| Compound | Space group | Method | Result |
|---|---|---|---|
| MgCdTeSe | P4/mmm | PBEsol+D3(BJ) | DOS near E$_{F}$ (about ±0.2 eV) 0.152 states/eV per atom; avg. Fermi velocity v$_{F}$ 4.310 10⁵ m/s |
| HfZr2PtAu2Al3 | Amm2 | OFR2 | DOS near E$_{F}$ (about ±0.2 eV) 0.361 states/eV per atom |